formula; space group; theory; result
rhombohedral SnAs₃; R3̄m; r²SCAN; "C_abs/V of a small sphere in water (400–700 nm) 9.8 μm²/μm³; C_abs/V of a small sphere in water (700–1350 nm) 5.8 μm²/μm³"
Ru6Ga5Al; Cmmm; r²SCAN; "visible light transmission (VLT) through a 10 nm film 53 %; spectral width of the hyperbolic regime 0.00 eV; ⟨ε_2^inter⟩ (800–2500 nm) 7.9"